According to HSE06 on r2SCAN geometries, an In atom (bonded to 6 O; 2.96 Å from the defect) at an O vacancy holding one H (charge -1; as H on metal; the missing O was bonded to 1 In, 1 Ga and 1 Zn; nearest metals Zn at 1.5 Å, Ga at 1.8 Å, In at 2.0 Å, Ga at 2.7 Å and Zn at 3.5 Å) in amorphous indium gallium zinc oxide with an atomic ratio of In:Ga:Zn = 2:1:1 (remark: such values missed their lab check, which had only other elements; a learned potential made the glass; the structure isn't a minimum in HSE06; it may ionize in a larger cell; metals trap two of the electrons, and in HSE06 such forms are almost never as stable as charge +1) has a C_Q (e²qQ/h) of ¹¹⁵In of 141 MHz.

At the HSE06 on r2SCAN geometries level, an In atom (bonded to 6 O; 2.98 Å from the defect) at interstitial H (charge -1; as a hydroxyl; nearest metals Ga at 2.3 Å, In at 2.6 Å, In at 2.8 Å, In at 2.8 Å and Ga at 3.0 Å) in amorphous indium gallium zinc oxide with an atomic ratio of In:Ga:Zn = 3:1:2 (remark: such values missed their lab check, which had only other elements; a learned potential made the glass; it may ionize in a larger cell; metals trap two of the electrons, and in HSE06 such forms are almost never as stable as charge +1) shows a C_Q (e²qQ/h) of ¹¹⁵In of 197 MHz.

According to DFT (r2SCAN), an In atom (bonded to 5 O; to 6 O without the defect; 3.64 Å from the defect) at an O vacancy (charge 0; the missing O was bonded to 1 In and 2 Ga; nearest metals Ga at 1.7 Å, In at 1.8 Å, Ga at 2.4 Å, Ga at 3.4 Å and Ga at 3.4 Å) in amorphous oxide of In and Ga in the atomic ratio 1:2 (remark: such values missed their lab check, which had only other elements; a learned potential made the glass; it may ionize in a larger cell) has a C_Q (e²qQ/h) of ¹¹⁵In of 231 MHz and a quadrupolar asymmetry parameter η$_{Q}$ of 0.77.

According to r2SCAN with semicore states, an In atom (bonded to 6 O at 2.10 to 2.24 Å) in amorphous oxide of In and Ga in the atomic ratio 1:1 (sample 8, generated by quenching, no defect introduced) (remark: such values missed their lab check, which had only other elements; a learned potential made the glass) has a C_Q (e²qQ/h) of ¹¹⁵In of -107 MHz.

At the HSE06 on r2SCAN geometries level, an In atom (bonded to 6 O; 3.85 Å from the defect) at interstitial H (charge -1; as H on metal; nearest metals In at 1.8 Å, In at 2.2 Å, In at 2.8 Å, Ga at 3.6 Å and In at 3.6 Å) in amorphous indium gallium zinc oxide with an atomic ratio of In:Ga:Zn = 3:1:1 (remark: such values missed their lab check, which had only other elements; a learned potential made the glass; the structure isn't a minimum in HSE06; usually not the lowest form at this charge; includes a lasting rearrangement of the glass) shows a C_Q (e²qQ/h) of ¹¹⁵In of 145 MHz.

According to r2SCAN with semicore states, an In atom (bonded to 6 O at 2.13 to 2.42 Å) in amorphous In-Ga-Zn oxide (In:Ga:Zn = 3:2:1) (defect-free, quenched sample 6) (remark: such values missed their lab check, which had only other elements; a learned potential made the glass) has a C_Q (e²qQ/h) of ¹¹⁵In of -114 MHz.

According to LAK on r2SCAN geometries, an In atom (bonded to 4 O and 1 H; to 5 O without the defect; 1.91 Å from the defect) at an O vacancy holding one H (charge +1; as H on metal; the missing O was bonded to 1 In and 2 Zn; nearest metals Zn at 1.8 Å, In at 2.0 Å, Zn at 2.6 Å, Zn at 3.4 Å and Zn at 3.4 Å) in amorphous In-Ga-Zn oxide (In:Ga:Zn = 2:1:3) (remark: such values missed their lab check, which had only other elements; a learned potential made the glass) has a C_Q (e²qQ/h) of ¹¹⁵In of -307 MHz.

According to HSE06 on r2SCAN geometries, an In atom (bonded to 6 O; 3.64 Å from the defect) at interstitial H (charge +1; as a hydroxyl; nearest metals Zn at 2.4 Å, Zn at 2.5 Å, Zn at 2.6 Å, Zn at 2.7 Å and In at 2.7 Å) in amorphous oxide of In and Zn in the atomic ratio 1:2 (remark: such values missed their lab check, which had only other elements; a learned potential made the glass) has a C_Q (e²qQ/h) of ¹¹⁵In of 99 MHz.

At the HSE06 on r2SCAN geometries level, an In atom (bonded to 5 O; 3.92 Å from the defect) at an O vacancy (charge +2; the missing O was bonded to 2 In and 2 Zn; nearest metals Zn at 2.1 Å, In at 2.2 Å, In at 2.6 Å, Zn at 2.8 Å and Zn at 3.1 Å) in amorphous indium gallium zinc oxide with an atomic ratio of In:Ga:Zn = 5:1:6 (remark: such values missed their lab check, which had only other elements; a learned potential made the glass) shows a C_Q (e²qQ/h) of ¹¹⁵In of -129 MHz.

According to HSE06 on r2SCAN geometries, an In atom (bonded to 6 O; 1.81 Å from the defect) at an O vacancy (charge +2; the missing O was bonded to 2 In and 2 Ga; nearest metals In at 1.8 Å, Ga at 2.1 Å, In at 2.2 Å, Ga at 2.6 Å and Ga at 3.4 Å) in amorphous In-Ga oxide (In:Ga = 2:1) (remark: such values missed their lab check, which had only other elements; a learned potential made the glass; includes a lasting rearrangement of the glass) has a C_Q (e²qQ/h) of ¹¹⁵In of 165 MHz.

At the HSE06 on r2SCAN geometries level, an In atom (bonded to 5 O and 1 H; to 6 O without the defect; 2.25 Å from the defect) at an O vacancy with one H 3.4 Å away (charge -1; as H on metal; the missing O was bonded to 3 In and 1 Ga; the metals nearest to the vacant site are Ga at 1.5 Å, Zn at 1.9 Å, Ga at 2.2 Å, Zn at 3.2 Å and Ga at 3.3 Å) in glassy InGaZnO$_{4}$ (remark: such values missed their lab check, which had only other elements; a learned potential made the glass; metals trap two of the electrons, and in HSE06 such forms are almost never as stable as charge +1) shows a C_Q (e²qQ/h) of ¹¹⁵In of 90 MHz.

According to DFT (r2SCAN), an In atom (bonded to 4 O; to 5 O without the defect; 2.64 Å from the defect) at an O vacancy (charge +2; the missing O was bonded to 4 In; nearest metals In at 2.2 Å, In at 2.5 Å, In at 2.5 Å, In at 2.6 Å and In at 3.1 Å) in amorphous indium gallium zinc oxide with an atomic ratio of In:Ga:Zn = 4:1:1 (remark: such values missed their lab check, which had only other elements; a learned potential made the glass) has a C_Q (e²qQ/h) of ¹¹⁵In of -278 MHz and a quadrupolar asymmetry parameter η$_{Q}$ of 0.56.

At the HSE06 on r2SCAN geometries level, an In atom (with a share of the trapped electrons; neighbours O at 2.20, 2.21, 2.28, 2.36 and 2.38 Å; nearest metal In at 2.85 Å; 2.12 Å from the defect) at an O vacancy holding one H (charge -1; as H on metal; the missing O was bonded to 2 In and 2 Zn; nearest metals In at 2.0 Å, Zn at 2.0 Å, In at 2.1 Å, Zn at 2.3 Å and Ga at 3.4 Å) in amorphous indium gallium zinc oxide with an atomic ratio of In:Ga:Zn = 2:1:2 (remark: such values missed their lab check, which had only other elements; a learned potential made the glass; it may ionize in a larger cell; metals trap two of the electrons, and in HSE06 such forms are almost never as stable as charge +1) shows a C_Q (e²qQ/h) of ¹¹⁵In of -261 MHz and a quadrupolar asymmetry parameter η$_{Q}$ of 0.81.

At the r2SCAN with semicore states level, an In atom (bonded to 5 O at 2.04 to 2.22 Å) in amorphous oxide of In and Ga in the atomic ratio 3:1 (sample 5, generated by quenching, no defect introduced) (remark: such values missed their lab check, which had only other elements; a learned potential made the glass) shows a C_Q (e²qQ/h) of ¹¹⁵In of 302 MHz.

At the DFT (r2SCAN) level, an In atom (bonded to 5 O; 2.88 Å from the defect) at interstitial H (charge -1; as H on metal; nearest metals In at 1.9 Å, In at 2.7 Å, In at 2.9 Å, In at 3.1 Å and In at 3.2 Å) in glassy In$_{2}$O$_{3}$ (remark: such values missed their lab check, which had only other elements; a learned potential made the glass; usually not the lowest form at this charge) shows a C_Q (e²qQ/h) of ¹¹⁵In of -206 MHz and a quadrupolar asymmetry parameter η$_{Q}$ of 0.66.

According to DFT (r2SCAN), an In atom (bonded to 5 O and 1 H; to 5 O without the defect; 1.99 Å from the defect) at interstitial H (charge -1; as H on metal; nearest metals In at 1.9 Å, In at 2.0 Å, Zn at 2.7 Å, In at 3.2 Å and In at 3.4 Å) in amorphous In-Zn oxide (In:Zn = 5:1) (remark: such values missed their lab check, which had only other elements; a learned potential made the glass; usually not the lowest form at this charge) has a C_Q (e²qQ/h) of ¹¹⁵In of 180 MHz and a quadrupolar asymmetry parameter η$_{Q}$ of 0.83.

According to HSE06 on r2SCAN geometries, an In atom (bonded to 5 O; 2.85 Å from the defect) at interstitial H (charge -1; as H on metal; nearest metals Zn at 1.8 Å, In at 1.9 Å, In at 2.9 Å, In at 3.3 Å and In at 3.4 Å) in amorphous indium gallium zinc oxide with an atomic ratio of In:Ga:Zn = 10:1:1 (remark: such values missed their lab check, which had only other elements; a learned potential made the glass; the structure isn't a minimum in HSE06; usually not the lowest form at this charge) has a C_Q (e²qQ/h) of ¹¹⁵In of -179 MHz.

According to DFT (r2SCAN), an In atom (neighbours O at 2.07, 2.07, 2.08, 2.13 and 2.23 Å; nearest metal Zn at 3.25 Å; 2.8 Å from the defect) at interstitial H (charge +1; as a hydroxyl; nearest metals Zn at 2.3 Å, In at 2.6 Å, In at 2.7 Å, In at 2.8 Å and In at 3.0 Å) in amorphous In-Zn oxide (In:Zn = 2:1) (remark: such values missed their lab check, which had only other elements; a learned potential made the glass; the sign means little, as η is near 1) has a C_Q (e²qQ/h) of ¹¹⁵In of -193 MHz and a quadrupolar asymmetry parameter η$_{Q}$ of 0.97.

According to LAK on r2SCAN geometries, an In atom (bonded to 6 O at 2.12 to 2.40 Å) in amorphous oxide of In and Ga in the atomic ratio 1:5 (sample 7, generated by quenching, no defect introduced) (remark: such values missed their lab check, which had only other elements; a learned potential made the glass) has a C_Q (e²qQ/h) of ¹¹⁵In of 125 MHz.

At the LAK on r2SCAN geometries level, an In atom (bonded to 5 O; 3.14 Å from the defect) at an O vacancy (charge +2; the missing O was bonded to 1 In and 2 Ga; nearest metals Ga at 2.2 Å, In at 2.2 Å, Ga at 2.8 Å, Zn at 3.0 Å and In at 3.1 Å) in amorphous indium gallium zinc oxide with an atomic ratio of In:Ga:Zn = 2:3:1 (remark: such values missed their lab check, which had only other elements; a learned potential made the glass; the sign means little, as η is near 1) shows a C_Q (e²qQ/h) of ¹¹⁵In of -154 MHz.

According to LAK on r2SCAN geometries, an In atom (bonded to 7 O; 3.81 Å from the defect) at an O vacancy holding one H (charge -1; as H on metal; the missing O was bonded to 4 In; nearest metals In at 1.8 Å, In at 1.9 Å, In at 2.1 Å, In at 2.8 Å and Ga at 3.7 Å) in amorphous In-Ga-Zn oxide (In:Ga:Zn = 5:1:3) (remark: such values missed their lab check, which had only other elements; a learned potential made the glass; it may ionize in a larger cell; metals trap two of the electrons, and in HSE06 such forms are almost never as stable as charge +1) has a C_Q (e²qQ/h) of ¹¹⁵In of -223 MHz.

At the LAK on r2SCAN geometries level, an In atom (bonded to 6 O; 3.68 Å from the defect) at an O vacancy (charge +2; the missing O was bonded to 2 In and 2 Zn; nearest metals Zn at 2.1 Å, In at 2.3 Å, Zn at 2.5 Å, In at 3.0 Å and In at 3.6 Å) in amorphous oxide of In and Zn in the atomic ratio 1:1 (remark: such values missed their lab check, which had only other elements; a learned potential made the glass; includes a lasting rearrangement of the glass) shows a C_Q (e²qQ/h) of ¹¹⁵In of -55 MHz.

At the HSE06 on r2SCAN geometries level, an In atom (bonded to 6 O; to 5 O without the defect; 2.98 Å from the defect) at interstitial H (charge +1; as a hydroxyl; nearest metals Ga at 2.4 Å, Zn at 2.6 Å, In at 3.0 Å, Ga at 3.1 Å and Zn at 3.3 Å) in amorphous indium gallium zinc oxide with an atomic ratio of In:Ga:Zn = 1:3:2 (remark: such values missed their lab check, which had only other elements; a learned potential made the glass) shows a C_Q (e²qQ/h) of ¹¹⁵In of -333 MHz.